Simulation summary

r2SCAN meta-GGA run on Bi1 K4 Pb2 Sb3 (Cm) finished: average distance from Sb to its 2 nearest neighbors = 2.935 angstrom, average distance from Bi to its 2 nearest neighbors = 3.007 angstrom
r2SCAN meta-GGA run on As1 Ba1 Mg2 Sb3 Sr3 (Cm) finished: average distance from Sb to its 2 nearest neighbors = 2.962 angstrom, average distance from As to its 2 nearest neighbors = 2.712 angstrom
r2SCAN meta-GGA run on As3 Mg2 Sb1 Sr4 (Cm) finished: average distance from Sb to its 2 nearest neighbors = 2.963 angstrom, average distance from As to its 2 nearest neighbors = 2.718 angstrom
r2SCAN meta-GGA run on Au2 Cs1 K3 Sb2 (Pm) finished: average distance from Sb to its 2 nearest neighbors = 2.660 angstrom